Computed values

[ωB97M-V//r2SCAN+rVV10] OH-terminated amorphous SiO₂ (4.1 OH nm⁻²), reaction [C2H3O2]* + Mo(MeCp)(CO)2(NO) → [C2H3O2]Mo(MeCp)(CO)(NO)* + CO (Mo(MeCp)(CO)2(NO) = dicarbonyl(methylcyclopentadienyl)(nitrosyl)molybdenum) at a full inhibitor layer of acetic acid (bound by AcOH + OH* → C2H3O2* + H2O; 3.4 per nm²), A = 1.45 nm² per cell (remark: not checked against measurements; from a constrained structure, not a true saddle; one patch of a glass that a learned potential made; the slab has a lower form): transition-state energy relative to the separated reactants = 0.51 eV, barrier height measured from the adsorbed state = 1.31 eV
[optB88-vdW//r2SCAN+rVV10] clean Cu(111), reaction Si(OH)(OtBu)3 → C12H27O4Si* + H* (by O-H scission; Si(OH)(OtBu)3 = tris(tert-butoxy)(hydroxy)silane) at a full inhibitor layer of butanethiol (bound by BuSH → C4H9S* + ½ H2; 6.1 per nm²), A = 1.48 nm² per cell (remark: not checked against measurements; a structure isn't fully relaxed; a surface atom is drawn up, over an unknown barrier; an inhibitor lifts off the surface, over an unknown barrier; from a constrained structure, not a true saddle; includes a rearrangement of the surface): transition-state energy relative to the separated reactants = 3.20 eV, barrier height measured from the adsorbed state = 4.03 eV, change in transition-state energy due to the inhibitor (inhibited − uninhibited, most favorable site on each) = 3.42 eV
[HSE06-D3(BJ)//r2SCAN+rVV10] monoclinic HfO₂(-111) hydroxylated to 2.3 OH/nm² at terminal sites and 2.3 OH/nm² at bridging sites, reaction Mo(CO)6 → MoC6O6* (in which the surface's O-H bond parts), A = 1.31 nm² per cell (remark: not checked against measurements): reaction energy with the products still adsorbed, referenced to the separated reactants = -1.21 eV
[transition-state theory on optB88-vdW//r2SCAN+rVV10] TiN(111) covered by a complete O layer continuing the N sublattice, with H on one third of the O atoms, reaction O-H* + WCl5 → O-WCl4* + HCl, surface cell area 0.93 nm², p = 10 Pa (remark: r2SCAN+rVV10 missed its lab check on sticking probabilities; a lower path may exist; crowded by its periodic images; includes a surface proton's move; other bonds change too; the adsorbed molecule is an ion): activation energy of the reaction from the adsorbed state, from the local Arrhenius slope at 250 °C = 1.06 eV, decadic logarithm of the rate coefficient in s⁻¹ for reaction out of the adsorbed state at 250 °C = 3.4
[rev-vdW-DF2//r2SCAN+rVV10] clean W(110), ZrCl4 adsorbed on a full inhibitor layer of butanethiol (bound by BuSH → C4H9S* + ½ H2; 6.1 per nm²), A = 1.48 nm² per cell (remark: not checked against measurements): adsorption energy for molecular (undissociated) adsorption, negative if favourable = -0.36 eV
[optB88-vdW//r2SCAN+rVV10] amorphous MoO₃ slab with a surface OH density of 4.1 per nm², modeling the native oxide on molybdenum, reaction Hf(NMe2)4 → Hf(NMe2)3* + NMe2* (Hf(NMe2)4 = tetrakis(dimethylamido)hafnium) at a full inhibitor layer of 3-hexyne (bound by hexyne + H* → C6H11*; 2.7 per nm²), less one molecule per cell,, A = 1.46 nm² per cell (remark: not checked against measurements; a surface atom is drawn up, over an unknown barrier; one patch of a glass that a learned potential made): reaction energy with the products still adsorbed, referenced to the separated reactants = -1.92 eV
[transition-state theory on optB88-vdW//r2SCAN+rVV10] clean Ru(0001), reaction Ru(tmm)(CO)3 → Ru(tmm)(CO)2* + CO* (Ru(tmm)(CO)3 = tricarbonyl(trimethylenemethane)ruthenium) at a full inhibitor layer of (dimethylamino)dimethyl(octyl)silane (bound by SiMe2(nOct)(NMe2) → SiC12H28N* + ½ H2; 1.9 per nm²), less one molecule per cell,, surface cell area 1.57 nm², p = 10 Pa (remark: not checked against measurements; from a constrained structure, not a true saddle; the rate leaves out the wait in a deeper state, so may be far too fast; the reference layer relaxed to a lower form; the top may be a constrained point on the way into the layer; with estimated vibrations): decadic logarithm of the rate coefficient in s⁻¹ for reaction out of the adsorbed state at 250 °C = 8.8, log10(k_−1/s⁻¹) for the reverse step at 250 °C = -12.2, log10 of the reaction probability per surface collision at 250 °C = -4.3
[rev-vdW-DF2//r2SCAN+rVV10] bare cubic TaN(100), distorted, reaction MoO2Cl2 → MoO2Cl* + Cl* at a full inhibitor layer of bis(dimethylamino)dimethylsilane (bound by SiMe2(NMe2)2 → SiC4H12N* + C2H6N*; 1.3 per nm²), less one molecule per cell,, A = 1.54 nm² per cell (remark: not checked against measurements; its electronic state is in doubt; the ideal slab's distortion is peculiar to this cell): transition-state energy relative to the separated reactants = -5.30 eV, barrier height measured from the adsorbed state = 0.66 eV, change in transition-state energy due to the inhibitor (inhibited − uninhibited, most favorable site on each) = -0.38 eV
[transition-state theory on rev-vdW-DF2//r2SCAN+rVV10] NH₂/H-terminated Si(100)-(2×1) (one of each per dimer, all NH₂ on the same side of the dimer row), reaction Si-H* + RuCp2 → Si-Ru(C5H5)* + CpH (RuCp2 = bis(cyclopentadienyl)ruthenium), surface cell area 1.18 nm², p = 10 Pa (remark: this method missed its lab check on sticking probabilities): decadic logarithm of the rate coefficient in s⁻¹ for reaction out of the adsorbed state at 250 °C = -6.9
[transition-state theory on rev-vdW-DF2//r2SCAN+rVV10] amorphous Si3N4 with 4.3 NH2 and 4.3 NH per nm², carrying the product of N-H* + Ru(acac)3 → N-Ru(acac)2* + Hacac, reaction Ru(acac)2* + H2 → RuH(acac)* + Hacac, surface cell area 2.33 nm², p = 10 Pa (remark: not checked against measurements; a higher saddle may lie on the way; an approximate top, which may be no true saddle; its edge-sharing tetrahedra may be unusually reactive; one patch of a glass that a learned potential made; the slab has a lower form): log10 of the net rate per site in s⁻¹ at 150 °C, ignoring competing reactions = -13.9, log10 of the net rate per site in s⁻¹ at 250 °C, ignoring competing reactions = -9.8, log10 of the net rate per site in s⁻¹ at 350 °C, ignoring competing reactions = -7.3, log10 of the net rate per site in s⁻¹ at 450 °C, ignoring competing reactions = -5.9
[transition-state theory on optB88-vdW//r2SCAN+rVV10] clean Mo(110), reaction Ru(tmm)(CO)3 → Ru(tmm)(CO)2* + CO* (Ru(tmm)(CO)3 = tricarbonyl(trimethylenemethane)ruthenium) at a full inhibitor layer of acetylacetone (enol) (bound by Hacac → C5H7O2* + ½ H2; 3.3 per nm²), less one molecule per cell,, surface cell area 1.54 nm², p = 10 Pa (remark: not checked against measurements; from a constrained structure, not a true saddle; the top may be a constrained point on the way into the layer; the top may be too high; with estimated vibrations): decadic logarithm of the rate coefficient in s⁻¹ for reaction out of the adsorbed state at 250 °C = 3.7, log10(k_−1/s⁻¹) for the reverse step at 250 °C = 1.3, log10 of forward reaction events per site per second at 250 °C, disregarding the reverse reaction = -4.0